Computed values

| formula | symmetry | system | measured | method | result |
|---|---|---|---|---|---|
| HfZrVS6 | Cm | atomically thin sheet, 1 ML | - | LDA | density of states within about 0.2 eV of the Fermi level 0.515 states/eV per atom; spin polarisation near the Fermi level 98.94 %; largest spin moment on one atom 0.982 μB |
| V3MnGa2C2 | P3m1 | Cr_Mn center, 1 out of 4 | - | PBEsol | density of states within about 0.4 eV of the Fermi level 0.669 states/eV per atom; spin polarisation near the Fermi level 9.41 %; largest spin moment on one atom 1.405 μB |
| Al2O3 (100) | Cmc2_1 | 19.4 Å slab | bulk Al2O3 (corundum, R-3c): band gap 9.1 eV (300 K, normal-incidence specular reflectance) | HSEsol | calculated band gap 3.36 eV |
| Ti2MoPd (110) | Fm-3m | 8.8 Å slab | - | EAM (force field) | surface energy 1.51 J/m2 |